{"compound": "Cu2CdSiTe4", "space_group": "Aem2, no. 39", "method": "r2SCAN meta-GGA", "volume [Å³ per atom]": 28.3}